Computed values

hybrid DFT (HSE06) gives ZrTiZnGa in I-4m2, tetragonal a N(E) within ~0.4 eV of E<sub>F</sub> of 0.599 states/eV per atom.
DFT (r2SCAN) gives Ge<sub>6</sub>TeSe<sub>5</sub> (010) in Cm, monoclinic (5.9 Å film) a CBM depth below vacuum of 4.2 eV.
rVV10 gives the point defect Li<sub>Sn</sub> in SnTiNb<sub>2</sub>S<sub>8</sub> in C2, monoclinic (1 in 4) a N(E) within ~0.4 eV of E<sub>F</sub> of 0.295 states/eV per atom.
DFT (PBEsol) predicts that a (110) film of NiAlP (about 12 Å thick (on the ordered crystal's own axes), with Tl for the outermost Al) has a work function of 4.1 eV.